Calculated properties

Compound & Case & Theory & Remark & Result \\
\hline
amorphous SiO2 with 4.1 OH per nm² & etch step (*O)2Si(OH)2 + HF(g) + HF(g) → (*O)2SiF(OH) + HF(g) + H2O(g) (HF replacing OH, with a second HF as the proton's relay), at a site where one Si atom starts bonded to O at 1.60, O at 1.63, O at 1.64, O at 1.64 Å, 1.45 nm² cell & transition-state theory on r2SCAN+rVV10 & this method missed its lab check on barriers; a higher saddle may lie on the way; one patch of a glass that a learned potential made; one site of one small amorphous model; the products lie above the transition state; the surface is metastable, as it has a lower form & log10 of the first-order rate constant in s⁻¹ for reaction of the adsorbed reactant at 25 °C 1.2; log10 of the first-order rate constant in s⁻¹ for reaction of the adsorbed reactant at 250 °C 5.8; log10 of the first-order rate constant in s⁻¹ for reaction of the adsorbed reactant at 600 °C 8.2 \\
first transition state in the aqueous cleavage of the Si-H bond of SiH(CH3)2-H (a cluster model of hydrogen-rich SiC or SiCO) by F⁻ & 3 further explicit waters, etchant at 1 mol/L, associative path; at this point: Si-F forms & B3LYP-D4/C-PCM & - & Si–H(leaving group) distance 1.558 Å; abs(ν_imag) 114 1/cm; interatomic distance r(Si-F) for the developing bond 2.188 Å; angle between the forming bond and the leaving-group bond 172 deg \\
ferroelectric Pca2_1 ZrO2(111) film sandwiched between Ru(0001) electrodes under short-circuit conditions & 6 cation planes thick, hcp Ru strained to fit the film, abrupt single-domain model, polarization counted from cubic fluorite, polarized from bottom to top, with one O vacancy just under cation plane 2 from the bottom (by its place in the cubic fluorite), on a site that is fourfold in the bulk, one per 46 Å², neutral cell & LDA on r2SCAN+rVV10 geometries & not checked against measurements; includes a local reversal of the film's polarization; the defect may be spread over several sites & VFE (uncorrected, relative to O2 at 0 K) 5.44 eV \\
an α-In2Se3-type monolayer of In2Se2Te (Se-In-Se-In-Te from the bottom) & relaxed from a polar start, fourfold metal below and sixfold above & HSE06 on r2SCAN+rVV10 geometries & not checked against measurements; another form is lower than the polar one & OOP 2D polarization (positive when pointing up) -9.08 pC/m; voltage of the top-side vacuum with respect to the bottom-side vacuum -1.025 V \\